Calculated properties

Compound  Symmetry  Functional  Remark  Result
TiV  P4/nmm  r²SCAN  -  formation energy 0.03 eV per atom
Y2DyCs3S6  C2/m  HSE  4f levels left out  calculated band gap 3.04 eV